Simulation summary

1. amorphous Ge46Te41Se13: r2SCAN with HSE06's shift (remark: a learned potential made the glass; this method failed a lab check: Tauc gap, between like materials) calculated Tauc gap 0.454 eV
2. FeTiB glass (atomic ratio Fe:Ti:B = 62:12:26): r2SCAN meta-GGA (remark: a learned potential made the glass) density 6.758 g/cm³, mean coordination 12.1, mean bond length 2.468 Å, formation energy -0.0825 eV/atom
3. amorphous Si14Ti10.7Ge8.7O66.7: r2SCAN+rVV10 (remark: a learned potential made the glass) density 3.078 g/cm³, Young's modulus 66.0 GPa, mean coordination of the cations 4.31, mean bond length 1.737 Å, formation energy -2.71 eV/atom
4. amorphous GeSiTeSe (atomic ratio Ge:Si:Te:Se = 27:5:21:47): r2SCAN meta-GGA (remark: a learned potential made the glass) static dielectric constant 11.2
5. amorphous Zr30Ge1.7Hf1.7O66.7: r2SCAN+rVV10 (remark: a learned potential made the glass) density 5.687 g/cm³, Young's modulus 139 GPa, mean coordination of the cations 6.50, mean bond length 2.130 Å, formation energy -3.56 eV/atom
6. amorphous GeAsTe (atomic ratio Ge:As:Te = 8:27:65): r2SCAN+D3 (remark: a learned potential made the glass) formation energy 0.0934 eV/atom
7. amorphous Hf19.5Si12Mg2.7O65.8: r2SCAN with HSE06's shift (remark: a learned potential made the glass) calculated Tauc gap 5.83 eV, refractive index at 633 nm 1.839
8. amorphous GeTeSeS (atomic ratio Ge:Te:Se:S = 31:28:22:19): r2SCAN with HSE06's shift (remark: a learned potential made the glass; this method failed a lab check: Tauc gap, between like materials) calculated Tauc gap 0.937 eV
9. amorphous Al20.6B8.9Ba6.5Si4.4O59.6: r2SCAN+rVV10 (remark: a learned potential made the glass) density 3.214 g/cm³, Young's modulus 72.4 GPa, mean coordination of the cations 4.58, mean bond length 2.002 Å, formation energy -3.09 eV/atom
10. amorphous Ni73Zr21Co6: r2SCAN meta-GGA (remark: a learned potential made the glass) density 8.495 g/cm³, mean coordination 12.1, mean bond length 2.613 Å, formation energy -0.212 eV/atom
11. amorphous Al21.6Y14.1Si3.5O60.7: r2SCAN meta-GGA (remark: a learned potential made the glass) formation energy -3.358 eV/atom
12. amorphous Ge29Si10Se51.9Te9.2: r2SCAN+D3 (remark: a learned potential made the glass) formation energy -0.200 eV/atom
13. amorphous Si75Zr25 oxynitride with 14% N: r2SCAN meta-GGA (remark: a learned potential made the glass) static dielectric constant 7.09
14. amorphous In38Sn24Al21Hf17 oxide: r2SCAN with HSE06's shift (remark: a learned potential made the glass) calculated Tauc gap 3.04 eV, refractive index at 633 nm 2.000
15. amorphous B47Mg19Zr18Si16 oxide: r2SCAN with HSE06's shift (remark: a learned potential made the glass) calculated Tauc gap 5.87 eV, refractive index at 633 nm 1.700
16. amorphous GeTeSe (atomic ratio Ge:Te:Se = 5:21:74): r2SCAN+rVV10 (remark: a learned potential made the glass) density 4.612 g/cm³, Young's modulus 14.1 GPa, mean coordination 2.15, mean bond length 2.470 Å, formation energy 0.0592 eV/atom
17. amorphous Si21.6Ca11.2Y10.4O30.1N26.7: r2SCAN+rVV10 (remark: a learned potential made the glass) density 3.544 g/cm³, Young's modulus 119 GPa, mean coordination of the cations 4.98, mean bond length 2.109 Å, formation energy -2.39 eV/atom
18. amorphous Ge52Zr30Al18 oxide: r2SCAN with HSE06's shift (remark: a learned potential made the glass) calculated Tauc gap 5.09 eV, refractive index at 633 nm 1.866
19. amorphous SiSe (atomic ratio Si:Se = 46:54): r2SCAN with HSE06's shift (remark: a learned potential made the glass; this method failed a lab check: Tauc gap, between like materials) calculated Tauc gap 2.11 eV
20. amorphous S0.61Sb0.21Si0.18: r2SCAN with HSE06's shift (remark: a learned potential made the glass) refractive index at 1550 nm 2.335
21. amorphous Si90Zn10 oxide: r2SCAN meta-GGA (remark: a learned potential made the glass) static dielectric constant 4.31
22. amorphous Si19.1Na11.4B10.2O59.3: r2SCAN with HSE06's shift (remark: a learned potential made the glass) calculated Tauc gap 6.58 eV, refractive index at 633 nm 1.478
23. amorphous Hf27.9Sr4.2Al3.2O64.7: r2SCAN+rVV10 (remark: a learned potential made the glass) density 8.332 g/cm³, Young's modulus 127 GPa, mean coordination of the cations 6.15, mean bond length 2.148 Å, formation energy -3.66 eV/atom
24. amorphous Sn66Zn18Ge16 oxide: r2SCAN+rVV10 (remark: a learned potential made the glass) density 6.129 g/cm³, Young's modulus 115 GPa, mean coordination of the cations 5.47, mean bond length 2.025 Å, formation energy -1.72 eV/atom